Within r²SCAN+rVV10, Hf$_{0.5}$Zr$_{0.5}$O$_{2}$:C (Pca2₁, C on 3.12% of cation sites) (unstressed, disorder represented by a single Zr$_{16}$Hf$_{15}$CO$_{64}$ quasirandom cell) is found to have a CN_eff(C) of 3.0, a mean bond length at C sites of 1.288 Å, a CN_eff(Hf) of 6.7, a mean bond length at Hf sites of 2.130 Å, a CN_eff(Zr) of 6.7 and a mean bond length at Zr sites of 2.142 Å.

hexagonal AlN (layered, basal planes fixed flat) with site occupancies of 8.33% Hf (cation) and 8.33% C (anion) (unstressed, disorder represented by a single Al$_{44}$Hf$_{4}$C$_{4}$N$_{44}$ quasirandom cell) was studied in r²SCAN+rVV10, where its CN_eff(C) equals 4.8 and its mean bond length at C sites equals 2.003 Å.

Within r²SCAN+rVV10, the P21/c monoclinic phase of ZrO$_{2}$ with C dopants occupying 12.5% of cation sites (unstressed, disorder represented by a single Zr$_{28}$C$_{4}$O$_{64}$ quasirandom cell) is found to have a CN_eff(C) of 3.0, a mean bond length at C sites of 1.285 Å, a CN_eff(Zr) of 6.4, a mean bond length at Zr sites of 2.131 Å, a CN_eff(O) of 2.8 and a mean bond length at O sites of 1.963 Å.

monoclinic (P21/c) ZrO2 with C on 3.12% of the cation sites (stress-free, one quasi-random Zr31CO64 cell) was studied in r²SCAN+rVV10, where its CN_eff(C) equals 3.0, its mean bond length at C sites equals 1.284 Å, its CN_eff(Zr) equals 6.7, its mean bond length at Zr sites equals 2.140 Å, its CN_eff(O) equals 3.3 and its mean bond length at O sites equals 2.098 Å.